Calculations on the Si₀.₇₅Ge₀.₂₅/Si(001) heterostructure with an interfacial Ge or Si atom replaced by Se (1.69·10¹⁴ at./cm²) with r2SCAN meta-GGA (remark: the alloy is an ordered stand-in) yield an E(Si site, interior of Si) − E(main interface site) of 0.05 eV, an energy change on moving the solute from the main interface site to a substitutional site in the 6th Si atomic layer of 0.05 eV, a site energy when replacing a host atom in the third silicon atomic layer, with the main interface site taken as zero of 0.04 eV, an energy change on moving the impurity from the main interface site to a substitutional site in the second atomic layer of Si of 0.04 eV, an energy change on moving the impurity from the main interface site to a substitutional site in the first silicon atomic layer of 0.09 eV and a relative energy when substituting for Si in the first Si₀.₇₅Ge₀.₂₅ atomic layer (main interface site = 0) of 0.05 eV. With r2SCAN meta-GGA, we obtain for Ir substituting for Ti at the C49-TiSi₂(131)/Si(111) interface (1.3·10¹⁴ at./cm²) (remark: another sort of site lies lower; an idealized interface; this method failed its lab check) an E(Si site, interior of Si) − E(main interface site) of 2.14 eV, an energy change on moving the impurity from the main interface site to a substitutional site in the first silicon atomic layer of -0.42 eV, a relative energy of the impurity substituting for Ti in the first C49-TiSi₂ atomic layer, referenced to the main interface site of 0.00 eV, an E(X_Ti, bulk C49-TiSi₂) − E(main interface site) of 2.44 eV and an E(X_Si, bulk C49-TiSi₂) − E(main interface site) of 1.45 eV.